DFT results

| compound | symmetry | method | result |
|---|---|---|---|
| GeRh3Y2 | P63/mmc | r2SCAN | yttrium 4d density of states at the Fermi energy per eV per yttrium atom 0.50; rhodium 4d density of states at the Fermi energy per eV per rhodium atom 0.60; germanium 4s density of states at the Fermi energy per eV per germanium atom 0.058; germanium 4p density of states at the Fermi energy per eV per germanium atom 0.57 |
| Ba2BiZnO5 | Cmc21 | r2SCAN | barium 5d density of states at the Fermi energy per eV per barium atom 0.029; bismuth 6s density of states at the Fermi energy per eV per bismuth atom 0.31; bismuth 6p density of states at the Fermi energy per eV per bismuth atom 0.007; zinc 3d density of states at the Fermi energy per eV per zinc atom 0.011; oxygen 2p density of states at the Fermi energy per eV per oxygen atom 0.20 |
| Sc6GeS5 | C2/m | r2SCAN | scandium 3d density of states at the Fermi energy per eV per scandium atom 0.73; germanium 4s density of states at the Fermi energy per eV per germanium atom 0.003; germanium 4p density of states at the Fermi energy per eV per germanium atom 0.11; sulfur 3p density of states at the Fermi energy per eV per sulfur atom 0.058 |
| AgAu4In | Cmmm | r2SCAN | silver 4d density of states at the Fermi energy per eV per silver atom 0.061; gold 5d density of states at the Fermi energy per eV per gold atom 0.077; indium 5s density of states at the Fermi energy per eV per indium atom 0.15; indium 5p density of states at the Fermi energy per eV per indium atom 0.40 |
| AsSiTi | P4/nmm | r2SCAN | titanium 3d density of states at the Fermi energy per eV per titanium atom 0.63; silicon 3p density of states at the Fermi energy per eV per silicon atom 0.14; arsenic 4s density of states at the Fermi energy per eV per arsenic atom 0.007; arsenic 4p density of states at the Fermi energy per eV per arsenic atom 0.22 |
| MnRhPt3 | Cmcm | r2SCAN | manganese 3d density of states at the Fermi energy per eV per manganese atom 0.26; rhodium 4d density of states at the Fermi energy per eV per rhodium atom 1.38; platinum 5d density of states at the Fermi energy per eV per platinum atom 0.78 |
| LaPdCuGa | R3m | r2SCAN | lanthanum 5d density of states at the Fermi energy per eV per lanthanum atom 0.88; lanthanum 4f density of states at the Fermi energy per eV per lanthanum atom 0.096; palladium 4d density of states at the Fermi energy per eV per palladium atom 0.26; copper 3d density of states at the Fermi energy per eV per copper atom 0.15; gallium 4s density of states at the Fermi energy per eV per gallium atom 0.034; gallium 4p density of states at the Fermi energy per eV per gallium atom 0.80 |
| YbNi2Ge | P63/mmc | r2SCAN | ytterbium 5d density of states at the Fermi energy per eV per ytterbium atom 0.33; ytterbium 4f density of states at the Fermi energy per eV per ytterbium atom 1.77; nickel 3d density of states at the Fermi energy per eV per nickel atom 0.49; germanium 4s density of states at the Fermi energy per eV per germanium atom 0.024; germanium 4p density of states at the Fermi energy per eV per germanium atom 0.46 |
| AuPt3Sn4Sr2 | P-4m2 | r2SCAN | strontium 4d density of states at the Fermi energy per eV per strontium atom 0.42; platinum 5d density of states at the Fermi energy per eV per platinum atom 0.24; gold 5d density of states at the Fermi energy per eV per gold atom 0.11; tin 5s density of states at the Fermi energy per eV per tin atom 0.039; tin 5p density of states at the Fermi energy per eV per tin atom 0.45 |
| Hf2InPd9 | P4/mmm | r2SCAN | hafnium 5d density of states at the Fermi energy per eV per hafnium atom 0.31; palladium 4d density of states at the Fermi energy per eV per palladium atom 0.075; indium 5s density of states at the Fermi energy per eV per indium atom 0.082; indium 5p density of states at the Fermi energy per eV per indium atom 0.17 |
| Ga4NiPt3Sr2 | P-4m2 | r2SCAN | strontium 4d density of states at the Fermi energy per eV per strontium atom 0.38; nickel 3d density of states at the Fermi energy per eV per nickel atom 0.83; platinum 5d density of states at the Fermi energy per eV per platinum atom 0.31; gallium 4s density of states at the Fermi energy per eV per gallium atom 0.071; gallium 4p density of states at the Fermi energy per eV per gallium atom 0.46 |
| Au3YZn3 | R-3 | r2SCAN | yttrium 4d density of states at the Fermi energy per eV per yttrium atom 0.61; gold 5d density of states at the Fermi energy per eV per gold atom 0.044; zinc 3d density of states at the Fermi energy per eV per zinc atom 0.004 |
| MnPt6Ti | P4/mmm | r2SCAN | titanium 3d density of states at the Fermi energy per eV per titanium atom 0.31; manganese 3d density of states at the Fermi energy per eV per manganese atom 0.19; platinum 5d density of states at the Fermi energy per eV per platinum atom 0.72 |
| Ba2Pd6AlSn | C2/m | r2SCAN | barium 5d density of states at the Fermi energy per eV per barium atom 0.22; palladium 4d density of states at the Fermi energy per eV per palladium atom 0.17; aluminum 3p density of states at the Fermi energy per eV per aluminum atom 0.42; tin 5s density of states at the Fermi energy per eV per tin atom 0.038; tin 5p density of states at the Fermi energy per eV per tin atom 0.70 |
| La2Zn3In | Fmmm | r2SCAN | lanthanum 5d density of states at the Fermi energy per eV per lanthanum atom 1.24; lanthanum 4f density of states at the Fermi energy per eV per lanthanum atom 0.089; zinc 3d density of states at the Fermi energy per eV per zinc atom 0.011; indium 5s density of states at the Fermi energy per eV per indium atom 0.014; indium 5p density of states at the Fermi energy per eV per indium atom 0.49 |
| Ca12MgZn6 | Im-3 | r2SCAN | calcium 3d density of states at the Fermi energy per eV per calcium atom 0.73; zinc 3d density of states at the Fermi energy per eV per zinc atom 0.004 |